[DFT (r2SCAN)] Ti2Ru3Ga [P-3m1]: E_f = -0.75 eV/atom
[DFT (r2SCAN)] MgAg6Zn5 [Immm]: DOS(EF) = 0.22 per eV per atom
[DFT (r2SCAN)] ordered Hf0.2Ti0.8Ru [P4/mmm]: principal component of the electric field gradient at the hafnium site = 0.48 ×10²¹ V/m², quadrupole asymmetry parameter for hafnium = 0.00, Hf quadrupolar coupling magnitude = 39.1 MHz, highest Hf NQR frequency = 8.37 MHz
[r2SCAN+U] CrV5O12 [C2]: average Bader volume of Cr = 8.2 Å3, average Bader volume of V = 7.7 Å3, average Bader volume of O = 15.3 Å3
[DFT (r2SCAN)] KEu(NH2)3 [P21/c]: magnetic moment per atom = 0.63 μB per atom
[r2SCAN+rVV10] Y4PtTe3 [Cmmm]: bulk elastic modulus = 62 GPa
[r2SCAN+U] olivine-type NiPO4: DOS(EF) = 0.14 per eV per atom
[r2SCAN+U+rVV10] SrFe2Cl8 [C2/c]: DOS effective mass md* of the conduction band = 28 m_0, effective density of states at the conduction band edge at room temperature = 3.7e+21 cm⁻³, energy distance to the next-lowest conduction band with the same spin orientation = 0.00 eV, mh = 28 m_0, hole DOS mass mdh = 11 m_0, hole effective density of states (Nv) at room temperature = 8.8e+20 cm⁻³
[r2SCAN+rVV10 shifted to the HSE06 gap] PbLa2Br8 [C2/m]: principal refractive index at 589 nm (axis inclined 41° to c) = 2.05, refractive index at 589 nm for light polarized along b = 2.20, n (λ = 589 nm, E at 41° to a) = 2.21
[DFT (r2SCAN)] LaAu2As2 [Cmcm]: imaginary dielectric function ε2 (interband only) at 0.5 eV = 39, imaginary dielectric function ε2 (interband only) at 0.75 eV = 25, imaginary dielectric function ε2 (interband only) at 1 eV = 21, imaginary dielectric function ε2 (interband only) at 1.25 eV = 17, imaginary dielectric function ε2 (interband only) at 1.5 eV = 17, imaginary dielectric function ε2 (interband only) at 2 eV = 19
[r2SCAN+U+rVV10] CsCd2MnI8 [P-1]: magnetic moment per atom = 0.33 μB per atom
[DFT (r2SCAN)] CoPt2Zn [Pmmm]: magnetic moment per atom = 0.62 μB per atom
[DFT (r2SCAN)] NiCo2S4 [P4122]: Js = 0.18 T, spin polarisation at the Fermi level = -35 %
[DFT (r2SCAN)] Hf2Mn12P7 [P-6]: average Bader volume of Hf = 13.2 Å3, average Bader volume of Mn = 10.6 Å3, average Bader volume of P = 16.5 Å3
[r2SCAN+rVV10] LaCmCl6 [P-6]: V/N = 25.4 Å^3/atom
[DFT (r2SCAN)] LaIrPtSn2 [P4/nmm]: unscreened Drude plasma energy = 4.34 eV, minimum principal-axis bare plasma energy ħω_p,min = 2.55 eV, energy of the lowest-lying plasmon = 14.10 eV, plasmonic figure of merit −ε′/ε″ at 633 nm = 0.30, solar absorptance αs (opaque) = 42 %, daylight transmittance of a 10 nm film = 39 %